Calculated properties

Mn2TeO6 (P42/mnm)
functional: PBEsol
lattice constant a: 4.563 Å
lattice constant c: 9.082 Å
density: 5.857 g/cm³
mean distance to the nearest neighbour: 1.926 Å
shortest distance from Mn to its first shell of neighbours: 1.905 Å
longest distance from Mn to its first shell of neighbours: 1.948 Å
experiment: a = 4.608, c = 9.114 Å (trirutile, powder, X-ray diffraction), density 5.72 g/cm³ (trirutile, powder, X-ray density)

SrRuO3 (I4/mcm), +2.25% biaxial strain in the (001) plane
functional: PBEsol
lattice constant a: 5.612 Å
lattice constant c: 7.664 Å
density: 6.513 g/cm³
mean distance to the nearest neighbour: 2.075 Å
shortest distance from Ru to its first shell of neighbours: 1.916 Å
longest distance from Ru to its first shell of neighbours: 2.017 Å
experiment: unstrained SrRuO3 (orthorhombic, Pnma): density 6.484 g/cm³